Formula; Symmetry; Case; Functional; Remark; Result
TaN; P-62m; H diffusing interstitially, no tunneling, in the slowest direction, within the (001) plane; RPBE + harmonic transition-state theory on rescaled r2SCAN geometries and vibrations; not checked against measurements; "base-10 logarithm of the diffusivity D (m²/s) at 100 °C -44.6; base-10 logarithm of the diffusivity D (m²/s) at 400 °C -27.1; base-10 logarithm of the diffusivity D (m²/s) at 800 °C -19.0; base-10 logarithm of the Arrhenius prefactor for diffusion in m²/s at 400 °C -5.3"
cristobalite-like GeSe2; I-42d; K interstitial (K_{i}); HSE; this charge state isn't settled; "d_min(K–Se), q = -1 2.90 Å; d_min(K–Se), q = -3 2.96 Å"
β-Ga2O3; C2/m; Mo-for-Ga substitution (Mo_{Ga}), charge +1, spin 1, on the Ga site with 6 O at a mean 2.00 Å, about C1 symmetry; DD-PBE0 on HSE06 geometries; -; "total spin-up minus spin-down population of the Ga atoms 0.05 electrons; total spin-up minus spin-down population of the Mo atoms 1.63 electrons; total spin-up minus spin-down population of the O atoms 0.32 electrons"
reaction in which H2O2 in water oxidizes the silicon–germanium bond of the SiGe model cluster SiH2(GeH3)-GeH3; -; 4 further explicit waters, etchant at 1 mol/L, one-step oxidation; B3LYP-D4/C-PCM; "this method missed its lab check; ωB97M-V's barriers for Ge and SiGe are far above those from measured etch rates"; ΔG(lower → upper point) at T = 25 °C using the barrier-determining pair from ωB97M-V 121.3 kJ/mol